First-principles data

At the DFT-r2SCAN level, cubic CsPbBr3 (space group Pm-3m) (+3% uniaxial strain along [110], other dimensions held) shows a computed min. direct gap of 2.070 eV.
At the DFT-PBEsol level, rhombohedral Mg₂Zn₃S₅ (space group R3m) ((0001) in-plane biaxial strain of -3%) shows a computed min. direct gap of 2.293 eV.